{"compound": "ordered Ta0.5Nb0.5PtS3Se", "space_group": "Cm", "method": "rev-vdW-DF2", "remark": "doubtful: it includes the strain energy of another functional's geometry", "alloy formation enthalpy from the Pm parent compounds NbPtS3Se and TaPtS3Se [meV/atom]": -0.229}